Calculated properties

rev-vdW-DF2 gives Bi7 O4 S8 Sb1 [I4mm, #107] a calculated band-gap energy of 0.84 eV.

DFT-LDA gives the (100) surface of CaPdMnGe2 [I-4m2] (8.3 Å film) a calculated band-gap energy of 0.00 eV.

DFT (PBEsol) predicts that the (10-10) Al3 Ge2 Mn1 Y3 surface [P-62m, #189] (d_slab = 17.9 Å) (remark: not the ground state) has a calculated band-gap energy of 0.00 eV.

r²SCAN+SOC gives the (100) Au1 Pd1 Sb2 Sn6 surface [C2, #5] (d_slab = 5.8 Å) a calculated band-gap energy of 0.00 eV.

HSE06 hybrid DFT gives Cd1 Po1 [F-43m, #216] a calculated band-gap energy of 0.21 eV.

HSEsol predicts that a two-dimensional crystal of Mg1 Te1 [R-3m, #166] (2 monolayers) has a calculated band-gap energy of 3.28 eV. Experiment gives bulk Mg1 Te1 (phase not stated) a band gap of 3.49 eV.

DFT-LDA predicts that the (010) S6 Y5 surface [C2/m, #12] (d_slab = 17.3 Å) has a calculated band-gap energy of 0.00 eV.

HSE06 hybrid DFT gives the (100) Ir1 La1 Sn3 surface [I4mm, #107] (d_slab = 4.8 Å) a calculated band-gap energy of 0.00 eV.